First-principles data

When MnMoCl$_6$ [R$\bar{3}$] is calculated with r²SCAN+U+rVV10, the E$_{form}$ is -1.2 eV per atom.
We ran PBE on RbWF7 [R3m] and found that its E$_{form}$ is -2.8 eV per atom.
When Ti6BiSb [Pmna] is calculated with PBE, the E$_{form}$ is -0.3 eV per atom.
We ran PBE on Cs2LiNdF6 [Fm-3m] and found that its E$_{form}$ is -3.2 eV per atom.
We ran r2SCAN on CeRhAs [P63mc] and found that its E$_{form}$ is -1.3 eV per atom.
We ran r2SCAN on VIr$_2$ [Pnma] and found that its E$_{form}$ is -0.5 eV per atom.
When NaFeZr2F11 [C2/m] is calculated with r²SCAN+U, the E$_{form}$ is -3.6 eV per atom.
When Ba4Co2O3(PO4)2 [R-3m] is calculated with r²SCAN+U, the E$_{form}$ is -2.7 eV per atom.
When alumina (Al$_2$O$_3$) [Cmc2$_1$] is calculated with r²SCAN+D4, the E$_{form}$ is -3.2 eV per atom. In experiments on Al2O3 (amorphous), the formation enthalpy is -1632 kJ/mol (298 K).
We ran r²SCANh on NaNO [P$\bar{1}$] and found that its E$_{form}$ is -0.8 eV per atom.
When Na$_2$CuTaSe$_4$ [P$\bar{4}$2m] is calculated with r2SCAN, the E$_{form}$ is -1.0 eV per atom.
When CaCdSi$_2$O$_4$(OH)$_4$ [P1] is calculated with r2SCAN, the E$_{form}$ is -2.1 eV per atom.
We ran r2SCAN on LiMn$_3$Fe$_2$S$_6$ [C2] and found that its E$_{form}$ is -1.0 eV per atom.
When KCa2Ta3O10 [Amm2] is calculated with r2SCAN, the E$_{form}$ is -3.1 eV per atom.
When LiBa2InO4 [I-4] is calculated with r2SCAN, the E$_{form}$ is -2.3 eV per atom.
We ran HSE06 on Li$_2$SrSn [P6$_3$mc] and found that its E$_{form}$ is -0.5 eV per atom.